Relaxed structures from a DFT study of a Si dangling bond (backed by three C) near the interface of SiO2 on the polar faces of 4H-SiC

They can include metastable forms and reference structures, such as a clean host or a free molecule. Learned potentials proposed many of the starting structures, and made any amorphous part.

A reaction's end (C91H9O63SSi120, net moment 1 μB), relaxed in r2SCAN:
284
Lattice="11.0972 0 0 -0.4268 11.089 0 -0.8096 0.6209 25.9901" pbc="T T T"
C 4.053 4.63 0.501
C 4.924 1.629 0.64
C 3.165 7.616 0.626
C 7.955 1.034 0.728
C 1.879 2.373 0.749
C 0.964 5.293 0.72
C 6.152 6.855 0.695
C 8.271 9.018 0.695
C 2.311 10.551 0.748
C 10.844 0.103 0.753
C 10.008 3.043 0.776
C 7.024 3.88 0.769
C 9.175 6.058 0.805
C 0.176 8.28 0.795
C 5.297 9.807 0.773
Si 3.617 2.891 1.225
Si 2.745 5.845 1.164
Si 6.588 2.166 1.339
Si 5.73 5.122 1.286
Si 7.847 7.312 1.344
Si 4.87 8.076 1.327
Si 1.888 8.809 1.335
Si 7.026 10.312 1.259
Si 1.452 0.651 1.369
Si 0.598 3.57 1.374
Si 8.73 4.307 1.38
Si -0.234 6.576 1.426
Si 9.976 9.49 1.368
Si 4.026 11.034 1.351
Si 9.626 1.356 1.485
C 2.738 5.831 3.12
C 6.583 2.138 3.227
C 3.608 2.886 3.155
C 5.717 5.1 3.188
C 7.864 7.307 3.227
C 4.867 8.06 3.211
C 1.893 8.793 3.225
C 7.022 10.3 3.183
C 4.023 11.024 3.232
C 1.457 0.656 3.251
C 9.591 1.375 3.321
C 0.608 3.596 3.254
C 8.724 4.344 3.254
C -0.233 6.56 3.281
C 9.989 9.509 3.251
Si 3.173 1.166 3.848
Si 5.297 3.374 3.833
Si 2.328 4.113 3.814
Si 7.426 5.581 3.846
Si 4.436 6.329 3.816
Si 1.484 7.06 3.844
Si 6.579 8.559 3.829
Si 6.158 0.416 3.852
Si 0.199 1.882 3.912
Si 8.287 2.619 3.88
Si 10.433 4.831 3.883
Si 9.57 7.792 3.88
Si 3.594 9.294 3.857
Si 0.607 10.014 3.873
Si 8.714 10.738 3.889
C 6.152 0.401 5.747
C 5.297 3.365 5.736
C 2.328 4.111 5.729
C 7.426 5.58 5.739
C 4.437 6.328 5.722
C 1.477 7.059 5.743
C 6.573 8.55 5.73
C 3.168 1.157 5.754
C 0.187 1.881 5.789
C 8.282 2.616 5.761
C 10.428 4.834 5.763
C 9.569 7.792 5.764
C 3.59 9.289 5.753
C 0.606 10.014 5.769
C 8.708 10.74 5.771
Si 1.467 0.652 6.4
Si 9.563 1.38 6.38
Si 6.569 2.121 6.369
Si 3.596 2.877 6.381
Si 0.624 3.613 6.376
Si 8.711 4.345 6.365
Si 5.712 5.095 6.354
Si 2.745 5.829 6.378
Si -0.233 6.563 6.367
Si 7.847 7.312 6.356
Si 4.866 8.052 6.366
Si 1.891 8.783 6.386
Si 9.994 9.517 6.393
Si 6.998 10.262 6.388
Si 4.019 11.009 6.386
C 8.711 4.341 8.243
C 5.704 5.094 8.238
C -0.233 6.566 8.246
C 7.84 7.317 8.232
C 1.462 0.651 8.294
C 9.559 1.376 8.253
C 6.562 2.109 8.251
C 3.594 2.869 8.283
C 0.626 3.612 8.257
C 2.738 5.827 8.279
C 4.862 8.047 8.263
C 1.886 8.779 8.28
C 9.991 9.52 8.279
C 6.993 10.264 8.281
C 4.011 11.001 8.286
Si 10.02 3.091 8.848
Si 6.971 3.84 8.83
Si 9.138 6.098 8.821
Si 7.855 0.902 8.91
Si 4.864 1.632 8.933
Si 1.89 2.383 8.925
Si 4.01 4.593 8.917
Si 1.032 5.33 8.912
Si 6.139 6.814 8.882
Si 3.164 7.549 8.922
Si 0.177 8.286 8.902
Si 8.275 9.031 8.899
Si 5.288 9.766 8.919
Si 2.31 10.499 8.927
Si -0.684 11.251 8.906
C 10.031 3.081 10.71
C 6.958 3.828 10.68
C 9.129 6.103 10.67
C 7.858 0.905 10.82
C 1.885 2.386 10.832
C 4.007 4.591 10.829
C 1.024 5.327 10.826
C 6.133 6.81 10.776
C 3.162 7.547 10.836
C 0.166 8.28 10.795
C 8.269 9.029 10.795
C 5.286 9.762 10.824
C 2.301 10.49 10.83
C -0.69 11.26 10.797
C 4.86 1.624 10.858
Si 8.704 4.336 11.097
Si 1.447 0.653 11.42
Si 6.583 2.142 11.447
Si 5.744 5.07 11.383
Si -0.293 6.547 11.388
Si 7.843 7.283 11.381
Si 9.986 9.533 11.396
Si 6.994 10.264 11.44
Si 9.566 1.413 11.451
Si 3.584 2.872 11.493
Si 0.585 3.603 11.464
Si 2.733 5.826 11.475
Si 4.874 8.039 11.467
Si 1.86 8.76 11.457
Si 4.003 10.975 11.486
C 8.705 4.319 12.82
C 1.452 0.65 13.277
C 5.787 5.053 13.256
C -0.345 6.521 13.286
C 7.845 7.256 13.274
C 9.983 9.555 13.265
C 6.991 10.268 13.328
C 9.564 1.445 13.43
C 6.599 2.152 13.378
C 3.576 2.877 13.432
C 0.553 3.61 13.428
C 2.747 5.832 13.405
C 4.886 8.032 13.407
C 1.827 8.732 13.374
C 4 10.951 13.41
Si 10.162 4.766 13.839
Si 7.599 5.42 13.794
Si 9.526 7.821 13.82
Si 8.326 2.861 13.881
Si 4.543 6.273 13.937
Si 0.579 10.026 13.919
Si 8.696 10.778 13.926
Si 6.148 0.414 13.986
Si 3.146 1.119 13.963
Si 0.206 1.857 14.008
Si 5.329 3.385 13.958
Si 1.343 6.988 13.959
Si 6.619 8.521 13.971
Si 3.534 9.192 14.047
Si 2.27 4.131 14.055
C 8.684 4.395 15.144
O 9.404 7.975 15.438
O 4.856 6.128 15.543
O 6.068 0.455 15.611
O 2.952 1.004 15.594
O 5.508 3.584 15.585
O 6.914 8.608 15.609
O 0.633 10.213 15.562
O 8.689 10.556 15.563
O 0.421 1.655 15.668
O 2.231 4.293 15.678
O 3.329 8.956 15.661
H -0.472 6.127 15.786
S 0.692 6.715 16.107
Si 8.414 9.054 16.135
Si 1.528 0.543 16.238
H 8.661 4.432 16.231
Si 5.194 4.87 16.53
H 10.409 1.743 17.102
Si 2.442 5.183 17.065
Si 6.286 0.836 17.158
O 2.913 6.76 17.223
Si 3.253 8.326 17.166
O 7.476 1.922 17.281
O 3.916 4.525 17.442
O 6.319 5.264 17.624
O 4.736 8.448 17.736
O 8.783 8.988 17.683
O 4.934 1.479 17.796
O 1.256 11.504 17.835
O 6.297 10.56 17.932
O 10.018 1.527 17.961
O 2.193 9.122 18.105
O 1.544 4.652 18.319
Si 8.632 2.209 18.381
O 8.802 3.823 18.517
O 8.989 6.514 18.668
Si 5.739 9.234 18.685
Si 8.463 8.025 18.939
Si 1.547 10.344 18.957
H 0.533 7.151 19.109
O 6.864 8.158 19.114
Si 4.575 2.277 19.173
Si 5.908 5.088 19.223
O 3.005 2.638 19.288
O 5.509 3.542 19.447
Si 8.736 5.123 19.48
Si 1.91 3.766 19.636
H 4.875 6.019 19.665
O 0.138 10.049 19.679
O 8.155 1.517 19.77
O 4.97 9.691 20.009
O 7.255 5.288 20.107
O 0.542 3.067 20.167
O 2.566 10.706 20.182
O 9.155 8.592 20.265
O 4.975 1.261 20.36
O 9.81 4.923 20.664
Si 4.103 10.846 20.704
Si -0.952 9.73 20.826
O 2.454 4.705 20.875
Si 8.686 1.204 21.262
Si -0.496 3.646 21.281
O 9.265 11.015 21.273
O 9.555 2.504 21.711
O 1.052 6.738 21.76
O -0.215 9.073 22.114
O 7.381 0.96 22.217
Si 1.664 5.288 22.17
O 4.533 10.714 22.259
O 0.43 4.249 22.491
Si 0.187 7.663 22.769
Si 5.653 11.562 23.084
O 9.957 6.814 23.201
O 2.538 5.555 23.507
O 5.256 1.612 23.851
O 8.833 4.459 24.091
O 1.124 7.913 24.072
O 4.064 3.702 24.213
O 9.763 2.027 24.307
O 5.087 5.98 24.315
O 3.928 8.166 24.267
O 6.667 8.252 24.271
O 2.386 10.102 24.33
O 8.717 10.362 24.327
O 6.179 10.674 24.315
O 0.001 11.24 24.324
O 2.635 1.563 24.352
Si 9.585 5.88 24.462
Si 3.672 5.184 24.604
Si 4.074 2.208 24.746
Si 5.318 7.507 24.817
Si 2.436 8.55 24.769
Si 7.318 9.668 24.832
Si 1.5 11.309 24.894
Si 9.632 11.621 24.878
Si 8.799 3.119 25.037
O 7.45 2.135 25.322
O -0.102 5.659 25.28
O 8.538 6.76 25.347
H 0.987 3.005 25.644
H 6.246 4.489 25.665
H -0.654 8.853 25.69
H 4.454 10.436 25.67

A reaction's end (C91H9O63SSi120, net moment 1 μB), relaxed in r2SCAN:
284
Lattice="11.0972 0 0 -0.4268 11.089 0 -0.8096 0.6209 25.9901" pbc="T T T"
C 4.072 4.627 0.507
C 4.938 1.628 0.638
C 3.178 7.617 0.616
C 10.858 0.105 0.748
C 7.968 1.034 0.724
C 1.894 2.376 0.748
C 0.98 5.295 0.717
C 6.165 6.856 0.691
C 8.282 9.02 0.689
C 2.324 10.553 0.746
C 10.022 3.044 0.771
C 7.041 3.883 0.766
C 9.191 6.06 0.802
C 0.19 8.282 0.79
C 5.31 9.809 0.772
Si 3.633 2.891 1.228
Si 2.762 5.846 1.162
Si 6.604 2.168 1.335
Si 5.748 5.123 1.288
Si 7.861 7.315 1.34
Si 4.885 8.078 1.322
Si 1.903 8.811 1.33
Si 7.04 10.314 1.258
Si 1.466 0.654 1.366
Si 0.613 3.572 1.371
Si 8.746 4.31 1.377
Si -0.217 6.579 1.423
Si 9.99 9.493 1.363
Si 4.04 11.035 1.35
Si 9.641 1.358 1.481
C 2.758 5.837 3.116
C 1.475 0.661 3.247
C 6.602 2.144 3.223
C 3.627 2.891 3.154
C 5.737 5.105 3.187
C 7.884 7.312 3.223
C 4.885 8.065 3.206
C 1.912 8.798 3.22
C 10.008 9.514 3.246
C 7.042 10.305 3.18
C 4.042 11.029 3.229
C 9.61 1.381 3.317
C 0.627 3.603 3.25
C 8.744 4.349 3.251
C -0.214 6.565 3.277
Si 6.179 0.422 3.849
Si 3.192 1.171 3.845
Si 5.318 3.38 3.832
Si 2.348 4.119 3.811
Si 7.447 5.588 3.845
Si 4.456 6.334 3.814
Si 1.504 7.066 3.841
Si 6.599 8.564 3.826
Si 0.218 1.889 3.909
Si 8.307 2.626 3.878
Si 10.453 4.838 3.881
Si 9.59 7.798 3.877
Si 3.613 9.299 3.854
Si 0.626 10.02 3.868
Si 8.734 10.744 3.886
C 6.177 0.41 5.742
C 3.191 1.166 5.748
C 5.321 3.374 5.733
C 2.35 4.12 5.724
C 7.451 5.59 5.736
C 4.461 6.336 5.719
C 1.5 7.067 5.738
C 6.598 8.559 5.726
C 3.614 9.297 5.749
C 0.209 1.892 5.784
C 8.306 2.626 5.759
C 10.451 4.844 5.76
C 9.593 7.801 5.761
C 0.629 10.023 5.764
C 8.732 10.749 5.768
Si 1.489 0.663 6.394
Si 9.587 1.39 6.377
Si 6.594 2.132 6.367
Si 3.62 2.886 6.375
Si 0.648 3.624 6.374
Si 8.736 4.356 6.365
Si 5.738 5.105 6.351
Si 2.769 5.838 6.374
Si -0.208 6.573 6.365
Si 7.873 7.321 6.356
Si 4.891 8.06 6.362
Si 1.914 8.792 6.382
Si 10.018 9.525 6.391
Si 7.023 10.272 6.386
Si 4.044 11.019 6.379
C 9.585 1.388 8.25
C 6.59 2.123 8.249
C 8.74 4.355 8.243
C 5.735 5.107 8.235
C -0.204 6.579 8.244
C 7.87 7.328 8.233
C 1.486 0.666 8.284
C 3.62 2.881 8.274
C 0.652 3.626 8.254
C 2.765 5.838 8.274
C 4.893 8.059 8.258
C 1.913 8.792 8.274
C 10.019 9.531 8.277
C 7.022 10.275 8.278
C 4.041 11.015 8.276
Si 10.048 3.103 8.846
Si 7.002 3.854 8.83
Si 9.171 6.112 8.827
Si 7.882 0.914 8.907
Si 4.891 1.647 8.926
Si 1.917 2.397 8.919
Si 4.041 4.604 8.908
Si 1.059 5.344 8.912
Si 6.171 6.827 8.883
Si 3.195 7.562 8.913
Si 0.205 8.296 8.903
Si 8.303 9.042 8.899
Si 5.316 9.78 8.914
Si 2.338 10.518 8.911
Si -0.657 11.262 8.902
C 10.06 3.093 10.708
C 6.996 3.846 10.681
C 9.172 6.121 10.679
C 7.885 0.92 10.818
C 4.889 1.645 10.85
C 1.914 2.406 10.826
C 4.045 4.603 10.811
C 1.058 5.342 10.828
C 6.172 6.827 10.78
C 3.198 7.563 10.821
C 0.198 8.293 10.799
C 8.301 9.043 10.796
C 5.316 9.781 10.818
C 2.333 10.519 10.8
C -0.662 11.272 10.794
Si 8.744 4.354 11.1
Si 1.478 0.671 11.408
Si 9.593 1.423 11.448
Si 6.61 2.16 11.44
Si 5.776 5.087 11.38
Si -0.247 6.561 11.42
Si 7.886 7.297 11.391
Si 1.901 8.792 11.427
Si 10.017 9.544 11.399
Si 7.025 10.278 11.437
Si 3.614 2.893 11.487
Si 0.612 3.619 11.462
Si 2.775 5.839 11.458
Si 4.906 8.058 11.459
Si 4.029 10.996 11.47
C 8.755 4.34 12.824
C 1.479 0.673 13.265
C 5.821 5.073 13.256
C -0.283 6.535 13.348
C 7.899 7.269 13.293
C 1.884 8.795 13.308
C 10.016 9.565 13.271
C 7.023 10.281 13.327
C 9.588 1.452 13.425
C 6.621 2.173 13.371
C 3.601 2.903 13.438
C 0.578 3.625 13.422
C 2.809 5.84 13.363
C 4.919 8.056 13.4
C 4.026 10.981 13.39
Si 7.63 5.425 13.79
Si 8.348 2.869 13.864
Si 10.197 4.78 13.877
Si 4.576 6.296 13.924
Si 1.452 7.055 13.92
Si 9.588 7.831 13.851
Si 0.62 10.044 13.894
Si 8.726 10.785 13.936
Si 6.17 0.431 13.961
Si 3.168 1.142 13.957
Si 0.229 1.873 13.995
Si 5.354 3.41 13.963
Si 2.286 4.166 14.036
Si 6.654 8.53 13.963
Si 3.565 9.229 14.027
C 8.654 4.353 15.14
O 4.875 6.189 15.546
O 9.496 8.01 15.483
O 0.661 10.213 15.541
O 6.06 0.454 15.578
O 2.955 1.024 15.588
O 5.516 3.636 15.596
O 6.951 8.589 15.603
O 8.706 10.552 15.578
O 0.424 1.661 15.656
O 2.166 4.353 15.662
O 3.344 9.019 15.653
Si 1.528 0.55 16.222
H 8.58 4.353 16.224
Si 8.431 9.052 16.154
H 9.976 6.458 16.364
Si 5.231 4.938 16.528
O 2.456 6.768 16.924
S -0.375 5.54 16.994
Si 6.19 0.761 17.145
H 10.37 1.847 17.091
Si 2.43 5.145 17.061
Si 3.064 8.264 17.074
O 7.422 1.784 17.347
O 3.93 4.651 17.433
O 4.848 1.47 17.73
O 6.314 5.284 17.68
O 8.695 8.953 17.721
H 0.09 6.464 17.844
O 4.509 8.172 17.778
O 1.221 11.501 17.822
O 6.018 10.416 17.871
O 10.003 1.626 17.958
O 2.061 9.083 18.064
Si 8.568 2.165 18.424
O 1.651 4.638 18.397
O 8.598 3.774 18.648
Si 5.506 9.084 18.645
O 8.825 6.537 18.857
Si 1.459 10.321 18.934
Si 8.304 8.051 19.008
Si 4.54 2.208 19.144
O 6.702 8.109 19.098
O 2.976 2.566 19.318
Si 5.838 5.044 19.263
O 5.46 3.482 19.413
Si 8.61 5.099 19.585
O 0.035 10.011 19.628
Si 1.921 3.714 19.702
H 4.77 5.94 19.691
O 8.171 1.375 19.783
O 4.761 9.541 19.983
O 0.511 3.075 20.189
O 7.129 5.24 20.228
O 2.462 10.688 20.177
O 4.973 1.148 20.276
O 8.963 8.706 20.313
O 9.757 4.917 20.703
Si 4.017 10.774 20.681
Si 10.09 9.732 20.834
O 2.479 4.615 20.956
Si 8.678 1.174 21.297
Si -0.536 3.644 21.304
O 9.323 11.046 21.382
O 9.493 2.517 21.714
O 1.068 6.687 21.753
O -0.213 9.017 22.051
O 7.355 0.927 22.22
Si 1.659 5.241 22.212
O 4.502 10.681 22.226
O 0.4 4.229 22.517
Si 0.205 7.635 22.747
Si 5.621 11.521 23.067
O 9.973 6.8 23.195
O 2.517 5.524 23.553
O 5.231 1.573 23.837
O 1.147 7.923 24.038
O 8.842 4.458 24.09
O 4.101 3.698 24.215
O 9.775 2.027 24.301
O 5.087 5.981 24.31
O 3.945 8.176 24.259
O 6.686 8.236 24.27
O 2.4 10.112 24.326
O 8.711 10.372 24.322
O 6.157 10.638 24.297
O 0.006 11.226 24.322
O 2.626 1.577 24.356
Si 9.599 5.876 24.462
Si 3.686 5.172 24.619
Si 4.076 2.202 24.745
Si 5.329 7.506 24.813
Si 2.451 8.556 24.757
Si 7.32 9.664 24.826
Si 1.506 11.312 24.894
Si 9.639 11.62 24.873
Si 8.809 3.117 25.033
O 7.458 2.132 25.314
O -0.085 5.663 25.276
O 8.557 6.762 25.344
H 1.005 3.009 25.642
H 6.262 4.493 25.662
H -0.638 8.855 25.684
H 4.468 10.44 25.669

A reaction's end (C91H9O63SSi120, net moment 1 μB), relaxed in r2SCAN:
284
Lattice="11.0972 0 0 -0.4268 11.089 0 -0.8096 0.6209 25.9901" pbc="T T T"
C 4.059 4.633 0.5
C 4.93 1.632 0.635
C 3.168 7.623 0.619
C 7.957 1.04 0.724
C 1.882 2.38 0.746
C 0.968 5.3 0.716
C 6.155 6.862 0.691
C 8.275 9.024 0.694
C 2.314 10.558 0.745
C 10.848 0.109 0.752
C 10.01 3.05 0.773
C 7.029 3.888 0.767
C 9.18 6.064 0.803
C 0.179 8.287 0.791
C 5.3 9.813 0.771
Si 3.623 2.895 1.222
Si 2.75 5.851 1.16
Si 6.592 2.173 1.337
Si 5.735 5.128 1.286
Si 7.85 7.319 1.342
Si 4.873 8.083 1.323
Si 1.892 8.816 1.331
Si 7.03 10.319 1.257
Si 4.03 11.04 1.349
Si 1.456 0.659 1.367
Si 0.602 3.577 1.371
Si 8.734 4.315 1.378
Si -0.229 6.583 1.423
Si 9.98 9.497 1.367
Si 9.63 1.363 1.482
C 2.744 5.84 3.116
C 1.462 0.666 3.248
C 6.588 2.148 3.224
C 3.613 2.895 3.152
C 5.722 5.109 3.186
C 7.869 7.316 3.225
C 4.871 8.069 3.207
C 1.898 8.803 3.22
C 9.994 9.518 3.249
C 7.027 10.309 3.179
C 4.028 11.033 3.229
C 9.596 1.385 3.318
C 0.613 3.606 3.251
C 8.729 4.353 3.252
C -0.228 6.569 3.277
Si 6.164 0.425 3.849
Si 3.178 1.175 3.846
Si 5.303 3.383 3.831
Si 2.334 4.122 3.81
Si 7.431 5.591 3.844
Si 4.441 6.338 3.813
Si 1.49 7.07 3.841
Si 6.584 8.568 3.825
Si 0.204 1.892 3.909
Si 8.292 2.629 3.878
Si 10.439 4.841 3.88
Si 9.575 7.801 3.878
Si 3.599 9.304 3.854
Si 0.612 10.024 3.87
Si 8.719 10.748 3.887
C 6.16 0.413 5.743
C 5.303 3.376 5.733
C 2.334 4.122 5.724
C 7.432 5.592 5.736
C 4.443 6.34 5.718
C 1.483 7.071 5.738
C 6.58 8.562 5.726
C 3.596 9.301 5.749
C 3.174 1.17 5.751
C 0.192 1.894 5.785
C 8.288 2.627 5.76
C 10.434 4.846 5.76
C 9.575 7.804 5.761
C 0.612 10.027 5.766
C 8.714 10.752 5.769
Si 1.472 0.666 6.397
Si 9.57 1.392 6.378
Si 6.576 2.134 6.368
Si 3.603 2.89 6.378
Si 0.63 3.626 6.373
Si 8.718 4.357 6.364
Si 5.718 5.107 6.351
Si 2.752 5.841 6.373
Si -0.226 6.576 6.364
Si 7.854 7.325 6.353
Si 4.873 8.064 6.361
Si 1.897 8.796 6.382
Si 10.001 9.529 6.391
Si 7.005 10.274 6.386
Si 4.026 11.023 6.382
C 8.719 4.354 8.241
C 5.712 5.108 8.234
C -0.226 6.581 8.242
C 7.848 7.331 8.228
C 1.467 0.669 8.289
C 9.567 1.389 8.252
C 6.569 2.123 8.252
C 3.601 2.884 8.28
C 0.633 3.627 8.253
C 2.745 5.841 8.273
C 4.871 8.063 8.256
C 1.893 8.796 8.275
C 9.999 9.534 8.276
C 7.001 10.277 8.278
C 4.021 11.019 8.28
Si 10.028 3.104 8.848
Si 6.979 3.855 8.829
Si 9.146 6.112 8.819
Si 7.864 0.915 8.908
Si 4.87 1.649 8.934
Si 1.898 2.401 8.922
Si 4.018 4.608 8.913
Si 1.039 5.345 8.907
Si 6.147 6.829 8.876
Si 3.173 7.564 8.911
Si 0.184 8.301 8.899
Si 8.284 9.045 8.897
Si 5.295 9.781 8.916
Si 2.319 10.521 8.915
Si -0.676 11.264 8.908
C 10.04 3.094 10.712
C 6.968 3.844 10.679
C 9.138 6.117 10.667
C 7.868 0.919 10.816
C 1.894 2.41 10.83
C 4.016 4.611 10.825
C 1.033 5.343 10.819
C 6.142 6.826 10.768
C 3.171 7.566 10.819
C 0.176 8.295 10.793
C 8.28 9.043 10.793
C 5.293 9.779 10.822
C 2.313 10.523 10.808
C -0.681 11.271 10.803
C 4.865 1.647 10.865
Si 8.714 4.351 11.098
Si 1.459 0.677 11.415
Si 6.595 2.156 11.441
Si 5.754 5.091 11.381
Si -0.284 6.558 11.389
Si 7.852 7.298 11.376
Si 1.88 8.799 11.425
Si 9.996 9.54 11.406
Si 7.004 10.278 11.435
Si 9.575 1.424 11.455
Si 3.588 2.902 11.501
Si 0.592 3.623 11.463
Si 2.741 5.847 11.463
Si 4.88 8.052 11.459
Si 4.009 10.993 11.485
C 8.718 4.333 12.822
C 1.466 0.685 13.271
C 5.797 5.073 13.256
C -0.326 6.53 13.288
C 7.852 7.27 13.262
C 1.86 8.798 13.308
C 9.996 9.555 13.285
C 7.001 10.278 13.32
C 9.574 1.452 13.441
C 6.614 2.162 13.364
C 0.556 3.631 13.427
C 2.75 5.869 13.387
C 4.89 8.037 13.399
C 4.008 10.972 13.414
C 3.577 2.924 13.466
Si 10.172 4.788 13.847
Si 7.613 5.439 13.79
Si 9.534 7.813 13.848
Si 8.339 2.876 13.883
Si 5.355 3.398 13.943
Si 4.538 6.28 13.937
Si 1.368 7.084 13.894
Si 0.599 10.058 13.896
Si 8.704 10.777 13.936
Si 6.159 0.424 13.975
Si 3.159 1.15 13.967
Si 0.217 1.88 14.01
Si 6.615 8.53 13.955
Si 2.242 4.198 14.07
Si 3.548 9.199 14.05
C 8.698 4.413 15.146
O 9.274 7.897 15.456
O 0.67 10.275 15.534
O 6.07 0.443 15.596
O 2.974 1.06 15.603
O 5.621 3.574 15.562
O 4.788 6.075 15.561
O 6.841 8.63 15.602
O 8.678 10.526 15.569
O 0.445 1.697 15.676
O 2.036 4.503 15.694
O 3.355 8.882 15.663
S 0.807 7.515 15.899
Si 8.348 9.031 16.138
Si 1.554 0.583 16.242
H 8.674 4.454 16.232
H 0.206 6.343 16.175
Si 5.235 4.823 16.513
H 10.418 1.761 17.1
Si 6.264 0.769 17.156
Si 2.534 5.028 17.164
Si 3.157 8.185 17.154
O 7.476 1.828 17.298
O 3.961 4.299 17.366
O 2.84 6.595 17.393
O 6.289 5.258 17.652
O 4.654 8.285 17.742
O 8.724 8.969 17.686
O 4.924 1.448 17.783
O 1.282 11.491 17.834
O 6.193 10.458 17.909
O 10.036 1.533 17.96
O 2.185 9.076 18.117
O 1.57 4.491 18.346
Si 8.628 2.168 18.381
O 8.757 3.79 18.511
O 8.977 6.489 18.68
Si 5.652 9.117 18.657
Si 8.42 7.996 18.938
Si 1.544 10.311 18.949
H 0.498 7.093 19.076
O 6.816 8.081 19.096
Si 4.605 2.208 19.186
Si 5.909 5.035 19.254
O 3.038 2.557 19.371
O 5.535 3.48 19.457
Si 8.73 5.089 19.478
O 0.119 10.023 19.648
Si 1.916 3.657 19.705
H 4.842 5.927 19.699
O 8.168 1.471 19.77
O 4.904 9.572 19.998
O 7.256 5.254 20.128
O 0.546 2.972 20.233
O 2.55 10.68 20.186
O 5.035 1.16 20.331
O 9.111 8.59 20.256
O 9.829 4.874 20.637
Si 4.098 10.768 20.695
Si -0.963 9.707 20.805
O 2.444 4.641 20.911
Si 8.68 1.17 21.269
Si -0.509 3.603 21.306
O 9.279 10.999 21.283
O 9.518 2.485 21.732
O 1.056 6.703 21.76
O -0.208 9.044 22.078
O 7.37 0.917 22.21
Si 1.651 5.253 22.192
O 4.537 10.654 22.251
O 0.406 4.228 22.514
Si 0.196 7.647 22.756
Si 5.639 11.528 23.074
O 9.961 6.809 23.195
O 2.526 5.526 23.525
O 5.232 1.584 23.821
O 8.831 4.464 24.09
O 1.135 7.917 24.054
O 4.102 3.703 24.216
O 9.764 2.034 24.311
O 5.084 5.989 24.308
O 3.933 8.178 24.262
O 6.672 8.254 24.269
O 2.386 10.113 24.326
O 8.715 10.371 24.325
O 6.171 10.67 24.324
O 0 11.244 24.321
O 2.628 1.579 24.353
Si 9.586 5.883 24.46
Si 3.681 5.179 24.609
Si 4.079 2.206 24.739
Si 5.32 7.514 24.813
Si 2.439 8.559 24.761
Si 7.32 9.671 24.833
Si 1.5 11.319 24.892
Si 9.633 11.626 24.878
Si 8.796 3.125 25.036
O 7.443 2.145 25.316
O -0.099 5.666 25.276
O 8.543 6.767 25.344
H 0.991 3.012 25.641
H 6.25 4.497 25.663
H -0.651 8.861 25.686
H 4.456 10.443 25.669
